Computed values

RbPtF6 [R-3m]; r2SCAN; density of states N(E) averaged over approximately E_F ± 0.4 eV 0.945 states/eV per atom
ScPtGe [Pnma]; optB88-vdW; density of states N(E) averaged over approximately E_F ± 0.4 eV 0.437 states/eV per atom
Fe13Ge3 [Pm-3m]; PBEsol; density of states N(E) averaged over approximately E_F ± 0.4 eV 0.970 states/eV per atom; spin polarization around the Fermi energy -4.17 %; largest on-site spin moment 2.431 Bohr magnetons
WRh3 [P6_3/mmc], rhenium incorporated on the tungsten sublattice (Re_{W}), 16.7% Re-doped; TM; density of states N(E) averaged over approximately E_F ± 0.4 eV 0.773 states/eV per atom
Nb2CN [P3m1]; r2SCAN+SOC; density of states N(E) averaged over approximately E_F ± 0.4 eV 0.380 states/eV per atom
Zr4CuC2N [R-3m], neutral carbon vacancy (V_{C}), cell size N_atoms = 32; HSE06 (remark: doubtful: the cells may differ in a second way, such as a distortion that only some of them made, so their differences needn't come from the stated change); density of states N(E) averaged over approximately E_F ± 0.4 eV 0.383 states/eV per atom
RuRh2NiAl4 [P4mm], neutral aluminum vacancy (V_{Al}) (next to 6 Al, 4 Rh and 4 Ru), cell size N_atoms = 32; r2SCAN-L; density of states N(E) averaged over approximately E_F ± 0.4 eV 0.420 states/eV per atom
Pt3Cu2 [R-3m], neutral copper vacancy (V_{Cu}), cell size N_atoms = 35; PBEsol; density of states N(E) averaged over approximately E_F ± 0.4 eV 0.878 states/eV per atom
Ba3ScZr2O9 [P-3m1], K substituting for Ba (site 2 of 2), 1 in 6; HSE06; density of states N(E) averaged over approximately E_F ± 0.4 eV 0.484 states/eV per atom
Sc3Ir2CoSn3 [P-62m], neutral Sn-on-Ir antisite, 27-atom cell; rev-vdW-DF2 (remark: doubtful); density of states N(E) averaged over approximately E_F ± 0.4 eV 0.353 states/eV per atom
Ag17Cu3 [P1], cadmium incorporated on the silver sublattice (Cd_{Ag}) (site 13 of 17), substitution level 1/34; LDA; density of states N(E) averaged over approximately E_F ± 0.4 eV 0.255 states/eV per atom
Mg4RhPd2Ag [R-3m]; PBEsol; density of states N(E) averaged over approximately E_F ± 0.4 eV 0.399 states/eV per atom
Ti2C (dititanium carbide) [I4_1/amd], germanium incorporated on the carbon sublattice (Ge_{C}), substitution level 1/8; PBEsol; density of states N(E) averaged over approximately E_F ± 0.4 eV 0.617 states/eV per atom
LaScAl4 [Pmma], gallium incorporated on the aluminum sublattice (Ga_{Al}) (site 1 of 3), substitution level 1/16; TPSS; density of states N(E) averaged over approximately E_F ± 0.4 eV 0.562 states/eV per atom
ordered Hf0.4Zr0.6N [I4/mmm], neutral nitrogen vacancy (V_{N}) (next to 1 Hf and 5 Zr), cell size N_atoms = 50; PBEsol; density of states N(E) averaged over approximately E_F ± 0.4 eV 0.310 states/eV per atom
Fe3Ni [P2/m]; PBEsol+SOC; density of states N(E) averaged over approximately E_F ± 0.4 eV 0.995 states/eV per atom; largest on-site spin moment 2.544 Bohr magnetons; largest absolute orbital contribution to an atom's magnetic moment 0.052 Bohr magnetons